Simulation summary

Y<sub>3</sub>InS (space group Cmcm, No. 63), P incorporated on the S sublattice (P<sub>S</sub>), 1 in 6 by hybrid DFT (HSE06) -> density of states within about 0.4 eV of the Fermi level 0.572 states/eV per atom
Fr2CuF6 (space group Fm-3m), neutral F interstitial, 36-atom cell by r2SCAN+rVV10 -> spin polarisation near the Fermi level 98.96 %, net spin moment of the cell 3 μB, largest spin moment on one atom 0.583 μB